First-principles data

We ran a mean-field microkinetic model on rev-vdW-DF2 (worse than guessing on published processes) on thermal ALD of Ir on Ir(111) from Ir(MeCp)(chd), then O3 (doses: 10 Pa for 2 s then 100 Pa for 10 s, with 5 s purges, chd: 1,3-cyclohexadiene) (remark: this model missed its lab check; the model has no sink for the precursor's carbon, so any that stays limits growth; saturation is unsure, as dense layers rebuild the surface; self-limited growth) and found that its net growth per cycle (GPC) of Ir at 300 °C is 1.8 atoms/nm².